Calculated properties

* Rb2Na2HfS4 (C222): DFT-HSE06 calculated minimum direct energy gap 3.867 eV
* SrHOI (P63mc), biaxially strained by -2% in the (0001) plane: DFT-r2SCAN calculated bandgap energy 4.0 eV
* LaAgCdP2 (P3m1): DFT-PBEsol softest optical mode frequency at q = 0 (negative if unstable) 71.77 cm⁻¹
* Cs2Ti2O5 (C2/m): SevenNet-0 (machine-learned potential) formation enthalpy -2.7 eV atom⁻¹
* HfV2Rh9 (P-3m1), biaxially strained by +1.6% in the (0001) plane: DFT-r2SCAN density of states within about 0.4 eV of the Fermi energy 0.711 states/eV per atom, total energy per atom referenced to zero strain 12.19 meV/atom, average in-plane stress (tensile positive) 8.388 GPa
* CrO2 (R3m): r²SCAN+D3(BJ) (remark: doubtful: the gap is so narrow that the bands may be crossed or inverted) calculated minimum direct energy gap 1.532 eV
* HfSnPtSe6 (R3), at 3 GPa: r²SCAN+rVV10 calculated bandgap energy 0.5 eV
* Al2TeSe4 (I4/m), biaxially strained by -1% in the (001) plane: PET-MAD-S 1.6 (machine-learned potential) average κL at 300 K 4.703 W/mK, lattice thermal conductivity κ⊥ (normal to c) at 300 K 4.015 W/mK, κL along the c axis at 300 K 6.079 W/mK, average κL at 300 K (isotopically pure) 4.837 W/mK